{"formula": "CoRh6Pt", "sg": "C2/m", "xc": "r²SCAN", "largest sphere-integrated spin magnetisation [Bohr magnetons]": 2.24}
{"formula": "NiCoP4O12", "sg": "C2/c", "xc": "r2SCAN+U", "largest sphere-integrated spin magnetisation [Bohr magnetons]": 2.64, "stabilization energy of the best altermagnetic state over the best competing magnetic state [meV per magnetic atom]": -1.0}
{"formula": "Na4Y3UTe8", "sg": "R-3m", "xc": "r2SCAN+rVV10", "largest sphere-integrated spin magnetisation [Bohr magnetons]": 2.79}
{"formula": "stibivanite-2O (VSb2O5)", "xc": "r2SCAN+U", "largest sphere-integrated spin magnetisation [Bohr magnetons]": 0.69, "stabilization energy of the best altermagnetic state over the best competing magnetic state [meV per magnetic atom]": -0.3}